Relaxed structures from a DFT study of Be on Si's site at the perfect screw dislocation in Si (Fd-3m)

They can include metastable forms and reference structures, such as a clean host or a free molecule. Learned potentials proposed many of the starting structures, and made any amorphous part.

The defect in the dipole's cell (BeSi575), relaxed in r2SCAN:
576
Lattice="20.3435 -18.8596 1.9249 19.8426 18.8596 -1.9245 0 0 15.3992" pbc="T T T"
Si 28.892 9.812 -0.963
Si 13.283 8.971 -0.682
Si 26.658 9.068 -0.744
Si 24.437 5.933 -0.558
Si 13.279 6.616 -0.622
Si 15.505 9.774 -0.551
Si 24.413 13.003 -0.579
Si 17.763 5.876 -0.463
Si 19.983 6.679 -0.457
Si 19.974 9.035 -0.498
Si 22.198 9.833 -0.542
Si 15.503 12.132 -0.516
Si 22.191 12.193 -0.487
Si 17.724 12.932 -0.445
Si 17.791 3.522 -0.322
Si 17.702 15.287 -0.313
Si 19.915 16.099 -0.294
Si 15.732 0.366 -0.026
Si 39.067 0.386 0.008
Si 19.855 18.454 -0.047
Si 13.567 -0.449 0.052
Si 5.597 0.442 0.082
Si 28.809 0.544 0.251
Si 24.646 -3.478 0.418
Si 13.5 -2.809 0.363
Si 5.487 2.789 0.362
Si 34.53 3.471 0.381
Si 32.312 2.648 0.497
Si 11.316 -3.701 0.645
Si 26.85 -2.626 0.569
Si 7.717 3.517 0.612
Si 11.305 -6.021 0.718
Si 7.71 5.894 0.711
Si 30.021 6.668 0.836
Si 29.129 -8.985 0.949
Si 29.119 -6.601 0.888
Si 30.023 9.026 0.914
Si 9.054 -6.689 1.04
Si 9.92 9.037 0.983
Si 9.922 6.668 1.057
Si 31.355 -5.883 1.198
Si 27.761 3.678 1.221
Si 27.771 5.996 1.153
Si 12.16 9.772 1.198
Si 25.548 9.84 1.231
Si 31.342 -3.512 1.295
Si 14.408 5.848 1.349
Si 25.545 12.206 1.296
Si 6.762 -2.666 1.378
Si 12.202 2.683 1.354
Si 16.632 6.646 1.438
Si 23.33 6.688 1.394
Si 16.625 9.003 1.39
Si 23.322 9.049 1.367
Si 18.848 9.803 1.429
Si 14.379 12.918 1.397
Si 4.545 -3.492 1.498
Si 33.579 -2.794 1.539
Si 25.562 2.808 1.467
Si 14.424 3.49 1.494
Si 21.105 5.898 1.475
Si 18.839 12.159 1.474
Si 21.058 12.961 1.462
Si 10.284 -0.548 1.605
Si 18.915 2.735 1.636
Si 21.128 3.543 1.607
Si 21.03 15.316 1.604
Si 33.479 -0.449 1.803
Si 23.382 -0.344 1.916
Si 2.2 0.416 1.906
Si 12.402 0.358 1.887
Si 18.984 0.384 1.905
Si 35.704 0.362 1.905
Si 25.553 0.494 1.913
Si 16.778 -0.43 1.957
Si 6.676 -0.339 2.029
Si 19.162 -16.12 2.179
Si 21.372 -15.302 2.203
Si 21.293 -3.523 2.225
Si 16.827 -2.783 2.191
Si 21.351 -12.944 2.336
Si 19.091 -6.693 2.346
Si 14.615 -3.587 2.294
Si 23.504 -2.688 2.281
Si 35.66 2.707 2.259
Si 4.363 3.58 2.288
Si 16.884 -12.218 2.372
Si 23.569 -12.136 2.415
Si 16.876 -9.858 2.425
Si 19.098 -9.05 2.386
Si 14.629 -5.943 2.423
Si 21.31 -5.879 2.361
Si 14.661 -13.025 2.458
Si 23.568 -9.774 2.451
Si 25.79 -6.591 2.534
Si 10.152 -2.774 2.513
Si 31.157 3.471 2.536
Si 12.414 -9.091 2.619
Si 25.786 -8.957 2.594
Si 12.415 -6.742 2.629
Si 27.988 -3.309 2.669
Si 28.775 0.495 2.728
Si 8.812 2.873 2.658
Si 31.154 5.835 2.684
Si 27.993 -5.744 2.757
Si 8.71 0.566 2.933
Si 28.892 9.82 2.894
Si 7.933 -5.872 3.032
Si 28.92 2.806 3.034
Si 11.056 5.86 3.049
Si 32.504 -6.736 3.118
Si 26.668 6.698 3.14
Si 26.663 9.059 3.134
Si 7.945 -3.501 3.154
Si 30.253 -2.733 3.244
Si 11.059 3.491 3.187
Si 13.282 6.641 3.233
Si 13.275 9.004 3.171
Si 24.45 5.903 3.317
Si 15.503 9.783 3.3
Si 22.195 9.825 3.306
Si 15.496 12.14 3.333
Si 24.409 12.992 3.26
Si 24.469 3.534 3.426
Si 17.756 5.868 3.386
Si 19.977 6.672 3.39
Si 19.971 9.028 3.351
Si 22.189 12.185 3.36
Si 17.717 12.94 3.407
Si 34.711 -3.586 3.452
Si 3.396 -2.722 3.481
Si 15.562 2.699 3.476
Si 17.779 3.511 3.523
Si 17.694 15.297 3.541
Si 36.926 -2.784 3.552
Be 26.84 -0.273 3.562
Si 22.245 2.758 3.552
Si 19.907 16.104 3.563
Si 3.243 -0.379 3.821
Si 36.878 -0.43 3.781
Si 15.602 0.357 3.832
Si 22.286 0.407 3.819
Si 39.085 0.383 3.833
Si 19.835 18.456 3.829
Si 13.376 -0.457 3.934
Si 20.096 -0.405 3.859
Si 5.407 0.438 3.9
Si 32.52 0.365 3.854
Si 22.497 -16.092 4.102
Si 18.035 -15.343 4.137
Si 17.945 -3.57 4.132
Si 20.155 -2.756 4.113
Si 30.393 -0.506 4.103
Si 13.485 -2.803 4.212
Si 5.473 2.798 4.213
Si 34.523 3.49 4.245
Si 18.01 -12.985 4.276
Si 24.689 -12.924 4.341
Si 20.231 -12.174 4.27
Si 20.223 -9.815 4.314
Si 15.75 -6.727 4.335
Si 22.439 -6.64 4.313
Si 17.968 -5.925 4.263
Si 24.649 -3.447 4.282
Si 13.54 -12.246 4.429
Si 15.755 -9.085 4.366
Si 22.446 -9.004 4.361
Si 24.664 -5.826 4.421
Si 32.303 2.684 4.377
Si 26.91 -12.138 4.514
Si 13.537 -9.892 4.498
Si 26.91 -9.779 4.53
Si 11.255 -3.528 4.46
Si 7.657 3.691 4.498
Si 11.263 -5.904 4.554
Si 26.823 -2.529 4.553
Si 7.669 6.012 4.575
Si 29.137 -6.647 4.707
Si 30.015 6.628 4.674
Si 29.134 -9.015 4.775
Si 9.925 9.043 4.83
Si 30.014 8.996 4.756
Si 9.048 -6.675 4.899
Si 9.919 6.681 4.9
Si 31.397 -6.006 5.028
Si 27.801 5.838 5.008
Si 31.409 -3.689 5.1
Si 27.829 3.446 5.077
Si 12.158 9.784 5.074
Si 25.533 9.86 5.078
Si 25.531 12.216 5.149
Si 6.771 -2.698 5.198
Si 12.211 2.654 5.232
Si 14.406 5.836 5.196
Si 23.321 6.683 5.24
Si 16.625 9 5.238
Si 23.318 9.048 5.215
Si 4.551 -3.508 5.336
Si 25.633 2.612 5.28
Si 14.431 3.472 5.347
Si 21.097 5.897 5.323
Si 16.63 6.641 5.288
Si 18.849 9.802 5.276
Si 18.843 12.16 5.32
Si 14.381 12.918 5.256
Si 21.065 12.964 5.308
Si 33.597 -2.807 5.383
Si 21.041 15.323 5.449
Si 8.689 0.535 5.455
Si 18.904 2.733 5.482
Si 21.118 3.542 5.451
Si 25.705 0.162 5.577
Si 6.572 -0.372 5.733
Si 33.673 -0.449 5.688
Si 18.963 0.382 5.731
Si 16.773 -0.436 5.761
Si 23.434 -0.412 5.756
Si 2.198 0.414 5.806
Si 35.837 0.361 5.768
Si 12.297 0.327 5.88
Si 19.168 -16.125 6.023
Si 21.379 -15.313 6.049
Si 16.818 -2.786 6.032
Si 14.608 -3.595 6.139
Si 21.256 -3.549 6.08
Si 23.463 -2.749 6.146
Si 35.678 2.702 6.101
Si 4.358 3.577 6.144
Si 21.354 -12.956 6.184
Si 16.884 -12.213 6.225
Si 19.094 -9.055 6.239
Si 19.08 -6.701 6.2
Si 21.297 -5.899 6.216
Si 14.664 -13.015 6.32
Si 23.572 -12.151 6.264
Si 16.874 -9.857 6.277
Si 23.564 -9.793 6.299
Si 14.625 -5.952 6.264
Si 12.402 -9.099 6.441
Si 25.789 -9.01 6.435
Si 12.402 -6.74 6.431
Si 25.783 -6.645 6.379
Si 8.82 2.76 6.365
Si 31.125 3.472 6.423
Si 28.015 -3.504 6.465
Si 10.16 -2.883 6.505
Si 31.134 5.84 6.544
Si 28.008 -5.871 6.58
Si 30.363 -0.57 6.632
Si 28.888 9.8 6.734
Si 10.264 -0.577 6.783
Si 7.916 -5.868 6.89
Si 30.265 -2.872 6.944
Si 11.039 5.856 6.892
Si 26.661 6.692 6.932
Si 32.501 -6.721 7.012
Si 7.914 -3.501 7.033
Si 11.027 3.486 7.008
Si 13.281 8.97 7.015
Si 26.656 9.048 6.951
Si 28.913 2.737 7.052
Si 24.462 5.849 7.118
Si 13.277 6.615 7.077
Si 15.502 9.774 7.149
Si 24.412 13.002 7.12
Si 24.485 3.457 7.226
Si 17.761 5.875 7.237
Si 19.982 6.677 7.242
Si 19.973 9.034 7.202
Si 22.198 9.83 7.154
Si 15.502 12.132 7.183
Si 22.191 12.193 7.211
Si 34.709 -3.589 7.307
Si 3.415 -2.723 7.323
Si 15.577 2.707 7.334
Si 17.722 12.932 7.255
Si 36.921 -2.783 7.413
Si 22.246 2.74 7.38
Si 17.789 3.521 7.377
Si 17.702 15.287 7.387
Si 19.914 16.102 7.407
Si 32.395 0.323 7.554
Si 22.278 0.391 7.641
Si 3.373 -0.378 7.679
Si 20.07 -0.414 7.687
Si 26.662 -0.424 7.704
Si 36.881 -0.433 7.681
Si 15.73 0.365 7.674
Si 39.068 0.385 7.709
Si 19.856 18.454 7.655
Si 13.565 -0.45 7.753
Si 5.597 0.442 7.782
Si 22.491 -16.091 7.963
Si 18.044 -15.34 7.982
Si 17.928 -3.569 7.983
Si 20.136 -2.761 7.967
Si 28.775 0.514 7.965
Si 18.014 -12.986 8.124
Si 20.231 -12.18 8.117
Si 17.957 -5.925 8.114
Si 24.64 -3.513 8.12
Si 13.498 -2.811 8.064
Si 5.487 2.788 8.062
Si 34.528 3.469 8.083
Si 24.689 -12.926 8.201
Si 20.22 -9.825 8.162
Si 15.747 -9.085 8.217
Si 22.44 -9.022 8.21
Si 15.738 -6.728 8.188
Si 22.43 -6.666 8.163
Si 32.31 2.646 8.201
Si 13.523 -12.236 8.283
Si 13.52 -9.871 8.347
Si 24.652 -5.868 8.265
Si 11.314 -3.705 8.344
Si 26.869 -2.72 8.306
Si 7.717 3.515 8.312
Si 26.904 -12.124 8.412
Si 26.907 -9.773 8.41
Si 11.302 -6.026 8.417
Si 7.709 5.89 8.412
Si 30.016 6.662 8.535
Si 29.143 -9.03 8.634
Si 29.145 -6.667 8.567
Si 30.02 9.021 8.614
Si 9.051 -6.697 8.738
Si 9.923 9.025 8.688
Si 9.923 6.661 8.759
Si 31.361 -5.896 8.894
Si 27.755 3.67 8.919
Si 27.765 5.989 8.854
Si 12.16 9.766 8.898
Si 25.549 9.833 8.923
Si 31.356 -3.522 8.986
Si 14.406 5.849 9.049
Si 23.329 9.028 9.046
Si 25.545 12.201 8.992
Si 6.762 -2.665 9.078
Si 12.199 2.687 9.056
Si 16.63 6.646 9.138
Si 23.34 6.657 9.065
Si 16.623 9.003 9.09
Si 18.846 9.803 9.127
Si 14.38 12.915 9.098
Si 4.544 -3.492 9.198
Si 33.588 -2.8 9.235
Si 25.574 2.766 9.2
Si 14.422 3.49 9.194
Si 21.109 5.888 9.166
Si 18.837 12.159 9.174
Si 21.057 12.962 9.159
Si 10.283 -0.549 9.305
Si 18.917 2.73 9.33
Si 21.134 3.532 9.299
Si 21.029 15.317 9.303
Si 33.479 -0.455 9.501
Si 25.5 0.413 9.536
Si 23.334 -0.393 9.621
Si 2.201 0.416 9.607
Si 12.4 0.36 9.587
Si 18.982 0.381 9.607
Si 35.704 0.359 9.605
Si 16.775 -0.432 9.658
Si 6.676 -0.338 9.729
Si 19.161 -16.122 9.879
Si 21.371 -15.306 9.903
Si 21.271 -3.543 9.922
Si 16.822 -2.785 9.895
Si 21.348 -12.95 10.036
Si 19.082 -6.702 10.046
Si 14.611 -3.589 9.996
Si 23.483 -2.731 9.977
Si 35.66 2.703 9.959
Si 4.362 3.577 9.989
Si 16.881 -12.221 10.072
Si 23.566 -12.147 10.115
Si 16.872 -9.863 10.125
Si 19.093 -9.058 10.087
Si 14.626 -5.945 10.123
Si 21.3 -5.896 10.062
Si 14.658 -13.027 10.159
Si 23.564 -9.789 10.151
Si 25.788 -6.628 10.235
Si 10.152 -2.775 10.212
Si 31.157 3.477 10.243
Si 12.411 -9.094 10.319
Si 25.782 -8.982 10.292
Si 12.412 -6.745 10.329
Si 28.043 -3.507 10.332
Si 28.026 -5.869 10.435
Si 8.812 2.874 10.36
Si 31.153 5.842 10.386
Si 28.802 0.552 10.492
Si 8.71 0.566 10.634
Si 28.893 9.824 10.593
Si 7.933 -5.875 10.729
Si 32.508 -6.743 10.817
Si 28.909 2.859 10.762
Si 11.053 5.865 10.756
Si 26.664 6.708 10.838
Si 26.663 9.065 10.832
Si 7.944 -3.503 10.852
Si 30.256 -2.776 10.934
Si 11.058 3.495 10.891
Si 13.282 6.641 10.935
Si 13.274 9.003 10.874
Si 24.443 5.918 11.005
Si 19.973 9.025 11.045
Si 15.502 9.783 11.001
Si 22.199 9.817 10.99
Si 15.494 12.14 11.036
Si 22.191 12.18 11.05
Si 24.41 12.99 10.956
Si 24.457 3.564 11.122
Si 17.758 5.867 11.082
Si 19.981 6.668 11.084
Si 17.716 12.94 11.108
Si 34.713 -3.589 11.152
Si 3.395 -2.721 11.181
Si 15.563 2.7 11.174
Si 22.246 2.761 11.25
Si 17.781 3.51 11.219
Si 17.693 15.296 11.242
Si 36.926 -2.785 11.253
Si 19.906 16.104 11.264
Si 26.77 -0.342 11.414
Si 3.244 -0.379 11.522
Si 36.879 -0.431 11.48
Si 15.603 0.358 11.533
Si 22.287 0.413 11.533
Si 32.505 0.357 11.546
Si 39.086 0.383 11.533
Si 19.836 18.456 11.529
Si 13.377 -0.456 11.634
Si 20.098 -0.404 11.56
Si 5.407 0.438 11.601
Si 22.497 -16.093 11.802
Si 18.034 -15.346 11.837
Si 17.946 -3.569 11.833
Si 20.157 -2.754 11.816
Si 30.387 -0.55 11.82
Si 13.485 -2.801 11.914
Si 5.473 2.799 11.914
Si 34.523 3.487 11.944
Si 18.008 -12.988 11.976
Si 24.688 -12.928 12.043
Si 20.228 -12.179 11.97
Si 20.22 -9.821 12.014
Si 15.751 -6.727 12.036
Si 22.436 -6.655 12.011
Si 17.969 -5.924 11.964
Si 24.636 -3.483 11.965
Si 13.54 -12.244 12.13
Si 15.755 -9.084 12.066
Si 22.441 -9.014 12.06
Si 24.658 -5.845 12.113
Si 26.855 -2.658 12.097
Si 32.302 2.681 12.079
Si 26.909 -12.143 12.216
Si 13.537 -9.891 12.198
Si 26.909 -9.788 12.235
Si 11.255 -3.527 12.16
Si 7.657 3.692 12.2
Si 11.264 -5.902 12.254
Si 7.668 6.013 12.279
Si 29.145 -6.676 12.425
Si 30.022 6.65 12.376
Si 29.137 -9.033 12.485
Si 30.02 9.013 12.457
Si 9.919 9.055 12.55
Si 9.049 -6.672 12.597
Si 9.916 6.689 12.612
Si 31.4 -6.018 12.73
Si 27.806 5.882 12.715
Si 31.413 -3.7 12.805
Si 27.816 3.51 12.805
Si 12.157 9.785 12.778
Si 25.533 9.866 12.777
Si 25.531 12.22 12.848
Si 6.772 -2.699 12.897
Si 12.212 2.655 12.932
Si 14.409 5.836 12.896
Si 23.314 6.708 12.931
Si 16.627 8.999 12.937
Si 23.314 9.062 12.908
Si 4.552 -3.51 13.034
Si 25.582 2.787 13.049
Si 14.433 3.473 13.047
Si 21.098 5.903 13.02
Si 16.634 6.64 12.987
Si 18.852 9.8 12.974
Si 18.844 12.158 13.018
Si 14.379 12.919 12.96
Si 21.068 12.958 13.004
Si 33.598 -2.81 13.083
Si 21.043 15.319 13.146
Si 8.689 0.535 13.155
Si 18.905 2.736 13.179
Si 21.116 3.549 13.151
Si 33.667 -0.451 13.384
Si 6.572 -0.373 13.433
Si 18.967 0.385 13.434
Si 25.688 0.45 13.359
Si 16.777 -0.433 13.461
Si 23.464 -0.366 13.461
Si 2.199 0.415 13.506
Si 35.833 0.361 13.463
Si 12.298 0.328 13.581
Si 19.169 -16.125 13.723
Si 21.379 -15.312 13.749
Si 16.824 -2.783 13.734
Si 14.613 -3.592 13.839
Si 21.288 -3.524 13.774
Si 23.502 -2.706 13.831
Si 35.68 2.702 13.8
Si 4.359 3.58 13.845
Si 21.355 -12.955 13.884
Si 16.885 -12.211 13.925
Si 19.099 -9.047 13.939
Si 19.092 -6.691 13.899
Si 21.311 -5.88 13.912
Si 14.664 -13.015 14.019
Si 23.573 -12.149 13.964
Si 16.878 -9.853 13.977
Si 23.565 -9.791 13.999
Si 14.629 -5.947 13.964
Si 12.407 -9.09 14.141
Si 25.79 -9.003 14.135
Si 12.407 -6.732 14.131
Si 25.784 -6.64 14.077
Si 8.821 2.76 14.066
Si 31.132 3.486 14.119
Si 28.002 -3.474 14.15
Si 10.161 -2.882 14.205
Si 31.141 5.853 14.242
Si 28.004 -5.841 14.272
Si 30.367 -0.573 14.328
Si 10.265 -0.576 14.483
Si 7.917 -5.865 14.59
Si 30.258 -2.873 14.641
Si 11.04 5.856 14.594
Si 26.657 6.72 14.643
Si 32.497 -6.721 14.719
Si 7.914 -3.499 14.732
Si 28.925 2.761 14.745
Si 11.028 3.486 14.71
Si 34.704 -3.587 15.011
Si 3.416 -2.724 15.022
Si 15.58 2.708 15.034
Si 24.444 3.587 14.957
Si 36.918 -2.783 15.115
Si 22.238 2.768 15.089
Si 32.397 0.324 15.252
Si 22.295 0.418 15.342
Si 3.374 -0.378 15.379
Si 20.086 -0.398 15.388
Si 36.877 -0.432 15.379
Si 26.658 -0.31 15.423
Si 22.492 -16.089 15.663
Si 18.046 -15.338 15.681
Si 17.946 -3.56 15.681
Si 20.158 -2.746 15.664
Si 18.016 -12.983 15.823
Si 20.234 -12.174 15.816
Si 17.966 -5.916 15.813
Si 24.691 -12.921 15.902
Si 20.225 -9.818 15.862
Si 15.753 -9.078 15.916
Si 22.445 -9.008 15.907
Si 15.746 -6.721 15.887
Si 22.44 -6.651 15.861
Si 13.529 -12.227 15.982
Si 13.526 -9.864 16.046
Si 24.659 -5.838 15.958
Si 26.904 -12.114 16.115
Si 26.906 -9.759 16.112
